Compound & Space group & Method & Result \\
\hline
Na3CeU2Se6 & C2/m & hybrid DFT (HSE06) & theoretical lowest direct bandgap 0.90 eV \\
Ti2Pd2Cu3 & C2/m & DFT (r2SCAN) & stiffness coefficient c46 7.9 GPa \\